Calculated properties

At the level of a mean-field microkinetic model on rev-vdW-DF2 (worse than guessing on published processes), Ti(C₆H₆)₂/SiHCl₃/H₂ thermal ALD of TiSi₂ on Si-terminated C49-TiSi₂(021) (a < c < b setting) (doses: 10 Pa for 2 s then 100 Pa for 10 s then 100 Pa for 10 s, with 5 s purges) (remark: this model missed its lab check; growth from the precursor alone may be false; the model has no sink for the precursor's carbon, so any that stays limits growth; some by-products' volatility is assumed; etching, with solid SiC favoured; that may be false, as this functional puts deposition too far uphill; etching may be this functional's error) shows a net Si growth per cycle (400 °C) of -0.86 atoms/nm² and a net Ti growth per cycle (400 °C) of -0.43 atoms/nm².